DFT results

[PBEsol] Al4AsP3 (space group Pm-3m): density = 3.472 g/cm³, mean distance to the nearest neighbour = 2.545 Å, lattice constant a = 5.090 Å, mean distance from As to its 6 nearest neighbours = 2.545 Å, mean distance from P to its 6 nearest neighbours = 2.545 Å
[PBEsol] SrCaTiMnO6 (space group No. 47): density = 4.912 g/cm³, mean distance to the nearest neighbour = 2.043 Å, lattice constant a = 3.827 Å, lattice constant b = 5.364 Å, lattice constant c = 5.376 Å, mean distance from Sr to its 12 nearest neighbours = 2.702 Å
[PBE] TaMo3Ge4Si4 (space group No. 107): density = 8.173 g/cm³, mean distance to the nearest neighbour = 2.659 Å, lattice constant a = 4.657 Å, lattice constant c = 16.33 Å, mean distance from Ta to its 10 nearest neighbours = 2.707 Å, mean distance from Mo to its 10 nearest neighbours = 2.694 Å
[PBEsol] Sr4Se3S (space group No. 221): density = 4.421 g/cm³, mean distance to the nearest neighbour = 3.075 Å, lattice constant a = 6.151 Å, mean distance from Se to its 6 nearest neighbours = 3.075 Å, mean distance from S to its 6 nearest neighbours = 3.075 Å